DFT results

crystal	space group	case	method	remark	result
ordered Zr0.5Hf0.5C	R-3m, no. 166	-	optB86b-vdW	-	mean atomic volume 12.7 Å³/atom
KH3F4	R-3c, no. 167	+4.5% uniaxial strain along [1-100]	PBE	doubtful	directionally averaged hole effective mass (harmonic mean) 8.974 m_0